With hybrid DFT (HSE06), we obtain for LiCdInP2 in P-4m2 an assured complexity factor of the electrons in HSE06 of 0.9, an assured density-of-states mass of the electrons in HSE06 of 0.10 mₑ, a least vertical distance from the electrons' band to the next, near its edge, in HSE06, up to 5 eV of 0.67 eV and a mean mass of the heavier carrier in HSE06 of 0.40 mₑ.